Simulation summary

## MnPS3, 2D form, constrained to the MnPSe3 lattice
PBEsol results
largest atomic spin magnetic moment: 4.201 μB